At the DFT (PBE) level, tetragonal Sr₂LaNbO₆ [P4/mmm, #123] shows a ΔHf of -2.68 eV/atom.

According to WC, tetragonal Hf₂GeSiO₈ [I4̄, #82] has a ΔHf of -2.97 eV/atom.

At the DFT (PBEsol) level, defect chalcopyrite zinc gallium sulfide [I4̄, #82] shows a ΔHf of -0.75 eV/atom.

At the r²SCAN+rVV10 level, hexagonal cesium trichlorocobaltate(II) (CsCoCl₃) [P6₃/mmc, #194] (FM spin arrangement) (remark: doubtful: it includes the strain energy of another functional's geometry) shows a ΔHf of -1.63 eV/atom.

At the DFT (PBE) level, orthorhombic HfTiSi₂ [Pmm2, #25] (remark: doubtful: it includes the strain energy of another functional's geometry) shows a ΔHf of -0.48 eV/atom.

According to RPBE, orthorhombic HfTiN [Pmn2₁, #31] (remark: doubtful: it includes the strain energy of another functional's geometry) has a ΔHf of -1.11 eV/atom.

According to DFT (PBE), orthorhombic MnAuCoNi₅ [Pmmm, #47] (remark: doubtful: it includes the strain energy of another functional's geometry) has a ΔHf of 0.05 eV/atom.

At the DFT-LDA level, rhombohedral Ga₅P₄As [R3m, #160] shows a ΔHf of -0.38 eV/atom.

At the PET-OMAD-S (machine-learned potential) level, monoclinic Mg₂GeSiN₄ [P2₁, #4] shows a ΔHf of -1.00 eV/atom.

At the SevenNet-0 (machine-learned potential) level, rhombohedral CoZnTe₂ [R3m, #160] shows a ΔHf of -0.18 eV/atom.

At the SevenNet-0 (machine-learned potential) level, BaSrZrPbO6 [Pmm2] shows a ΔHf of -2.47 eV/atom.

According to DFT (PBEsol), antiperovskite La3InN [Pm-3m] (remark: doubtful: it includes the strain energy of another functional's geometry) has a ΔHf of -0.93 eV/atom.